According to HSE06+D3, BaZn2Sb2 (Pnma, no. 62) has an average volume per atom of 26.3 Å³/atom. At the r²SCAN+rVV10 level, TlBiS4 (P4/mcc, no. 124) (spin-unpolarized) shows a ΔEf of -0.27 eV atom⁻¹. At the r²SCAN level, LuYPt6 (Fm-3m) shows a magnetic moment per atom of 0.00 μB/atom. At the r²SCAN level, SnAs2 (Pnma, no. 62) shows a modulus of rigidity (G) of 20 GPa and an E-modulus of 49 GPa.